Simulation summary

Crystal & Symmetry & Case & Method & Volume [Å³/atom] \\
\hline
ZnIn2GeN4 & I-42m & - & PET-MAD-S 1.6+D3(BJ) (machine-learned potential) & 13.3 \\
Ga2 In1 Pd3 Rh3 Zn3 & Cmm2, orthorhombic & - & r²SCAN+SOC & 14.3 \\
H1 Li1 Pd2 & Fd$\bar{3}$m, cubic & - & DFT (LDA) & 14.3 \\
ordered In$_{0.5}$Al$_{0.5}$Sb & P$\bar{4}$m2, tetragonal & ε$_{biax}$ = -1% in the (001) plane & PBEsol+SOC & 31.5 \\
RaSrBiAsO6 & R3 & - & hybrid DFT (HSE06) & 14.3 \\
In1 Li1 Pd2 & Fm$\bar{3}$m, cubic & - & PET-OMAD-S (machine-learned potential) & 15.2 \\
Ge1 Si1 Sn1 & P$\bar{1}$, triclinic & - & DFT (r2SCAN) & 25.5 \\
ordered Ba$_{0.5}$Sr$_{0.5}$CuZn & P$\bar{3}$m1, trigonal & - & DFT-PBEsol & 23.9 \\